First-principles data

Ca$_{6}$HfO$_{8}$ (space group Fm$\bar{3}$m) was studied in HSE06, where its high-frequency relative permittivity equals 3.21, its lowest zone-centre optical mode frequency equals 119 cm-1 and its highest Γ-point phonon frequency including LO–TO splitting equals 625 cm-1.

Within r²SCAN, BaVO2(AsO4) (space group P21/c) is found to have a high-frequency relative permittivity of 3.57, a lowest zone-centre optical mode frequency of 48 cm-1 and a highest Γ-point phonon frequency including LO–TO splitting of 993 cm-1.